Simulation summary

| Crystal | Symmetry | Case | Method | Remark | Result |
|---|---|---|---|---|---|
| monoclinic ZrO2 | P21/c | C on O's site next to Hf on Zr's site, charge +1, spin 1/2, on the O site with 3 Zr at a mean 2.09 Å, about C1 symmetry, nucleus: O with 2 Zr at 2.06 to 2.11 Å and 1 Hf at 2.08 Å, 2.77 Å from the atom with the most spin | r²SCAN on HSE06 geometries | in a test radical the isotropic part was over 25% off the all-electron value | isotropic part of the ¹⁷O hyperfine tensor -12.4 MHz; anisotropic ¹⁷O hyperfine coupling constant b (A∥ = a + 2b) -4.20 MHz |
| α-quartz SiO$_2$ | P3$_2$21 | pair made of lithium at an interstitial site and silicon-site gallium, charge -1, spin 1/2, about C1 symmetry, nucleus: O with 1 Si at 1.58 Å, 1 Li at 1.80 Å and 1 Ga at 2.11 Å, 2.11 Å from the atom with the most spin | r²SCAN on HSE06 geometries | this charge is never the stable one; in a test radical the isotropic part was over 25% off the all-electron value | isotropic part of the ¹⁷O hyperfine tensor -150 MHz; anisotropic ¹⁷O hyperfine coupling constant b (A∥ = a + 2b) -20.5 MHz |
| HfO2 | Pca21 | In on Hf's site, charge -2, spin 1/2, about C1 symmetry, nucleus: O with 3 Hf at 2.08 to 2.17 Å, 2.53 Å from the atom with the most spin | hybrid DFT (HSE06) | this charge is never the stable one; the electron may be partly the host's own | isotropic part of the ¹⁷O hyperfine tensor -57.7 MHz; anisotropic ¹⁷O hyperfine coupling constant b (A∥ = a + 2b) -4.87 MHz; Voronoi atomic spin population ρ 0.058 electrons; net s-electron spin within the atom's projector augmented-wave sphere 0.006 electrons; p-projected spin magnetization within the atom's PAW sphere 0.022 electrons |
| alpha-Al2O3 | R-3c | Ru on Al's site, charge +1, spin 1, about C1 symmetry, nucleus: O with 3 Al at 1.85 to 2.00 Å and 1 Ru at 1.96 Å, 1.96 Å from the atom with the most spin | hybrid DFT (HSE06) | - | isotropic part of the ¹⁷O hyperfine tensor -3.65 MHz; anisotropic ¹⁷O hyperfine coupling constant b (A∥ = a + 2b) -6.37 MHz; ¹⁷O nuclear quadrupole coupling e²Qq/h -3.74 MHz; electric field gradient asymmetry parameter 0.55; Voronoi atomic spin population ρ 0.065 electrons; net s-electron spin within the atom's projector augmented-wave sphere 0.001 electrons |
| ordered Hf$_{0.5}$Zr$_{0.5}$O$_2$ | Pc | pair made of zirconium-site yttrium and hafnium-site titanium, polar orthorhombic phase, Hf and Zr in alternate (001) planes, charge 0, spin 1/2, about C1 symmetry, nucleus: O with 1 Ti at 2.03 Å, 1 Hf at 2.11 Å, 1 O at 2.23 Å and 1 Y at 2.38 Å, with the most spin | DD-PBE0 on HSE06 geometries | a lower, rearranged state exists | isotropic part of the ¹⁷O hyperfine tensor -57.1 MHz; anisotropic ¹⁷O hyperfine coupling constant b (A∥ = a + 2b) -77.1 MHz; ¹⁷O nuclear quadrupole coupling e²Qq/h -7.38 MHz; Voronoi atomic spin population ρ 0.489 electrons |
| β-Ga$_2$O$_3$ | C2/m | oxygen-site selenium, charge +3, spin 1/2, on the O site with 3 Ga at a mean 1.91 Å, about C1 symmetry, nucleus: O with 3 Ga at 1.87 to 2.00 Å, 2.57 Å from the atom with the most spin | hybrid DFT (HSE06) | this charge is never the stable one | isotropic part of the ¹⁷O hyperfine tensor -47.8 MHz; anisotropic ¹⁷O hyperfine coupling constant b (A∥ = a + 2b) -24.1 MHz; ¹⁷O nuclear quadrupole coupling e²Qq/h 3.59 MHz; electric field gradient asymmetry parameter 0.84; Voronoi atomic spin population ρ 0.145 electrons; net s-electron spin within the atom's projector augmented-wave sphere 0.007 electrons |